According to the study of a defect (r²SCAN+rVV10, against HSE06's band edges, with one trapped carrier's self-interaction removed), lithium incorporated on the zinc sublattice in CdO$_4$Zn$_3$ [Pmn2$_1$, No. 31] has a dopant E$_{form}$ (mid-gap Fermi level) of 1.03 eV.

According to the study of a defect (r²SCAN+rVV10, against HSE06's band edges), Cs on Ba's site in Ba2MgH6 [P-3m1] has a dopant E$_{form}$ (mid-gap Fermi level) of 1.29 eV.

At the the study of a defect (r²SCAN, against HSE06's band edges) level, sodium incorporated on the strontium sublattice in Bi$_2$O$_9$Sr$_4$ [P2$_1$/c, No. 14] shows a dopant E$_{form}$ (mid-gap Fermi level) of 1.88 eV.

At the the study of a defect (r²SCAN, against HSE06's band edges, with one trapped carrier's self-interaction removed) level, antimony incorporated on the tellurium sublattice in Cs$_2$CuNbTe$_4$ [Fddd, No. 70] shows a dopant E$_{form}$ (mid-gap Fermi level) of 1.09 eV.